At the r2SCAN ΔSCF on r2SCAN+rVV10 geometries level, a surface Al atom (bonded to 3 O, and to Cl of the adsorbate; 0.2 Å above the adsorbate-free surface's top heavy atom; one of 2 alike) beside intact adsorbed Si2Cl6 on clean α-Al2O3(0001) slab (adsorbate coverage of 0.73 per nm²) (remark: its lab check passed, but had no case like this; its calibration, in a metal, may not carry over; at best metastable, as a reacted form is lower) shows a core-level Al 2p3/2 binding energy (from the vacuum level of the adsorbate-free surface, calibrated to one measured line) of 78.84 eV.